- ZnCd2Se3 (P3m1), -2% uniaxial strain along [0001]: PBEsol E_strained − E_unstrained 2.315 meV per atom, σ_uniaxial (tensile > 0) -1.405 GPa
- tetragonal copper zinc tin selenide Cu2ZnSnSe4 (I-42m, tetragonal), uniaxially strained by -2.4% along [110], zero transverse strain: PBEsol+U E_strained − E_unstrained 4.455 meV per atom, σ_uniaxial (tensile > 0) -2.659 GPa
- monoclinic CaN2Cl2 (C2/m, monoclinic), biaxially strained by +2.4% in the (001) plane: HSE06+D3 calculated min. direct gap 7.194 eV, E_strained − E_unstrained 2.747 meV per atom, ⟨σ∥⟩ (tension positive) 0.798 GPa
- monoclinic Al2GaN2P (Cm, monoclinic): r2SCAN average volume per atom 13.4 Å3/atom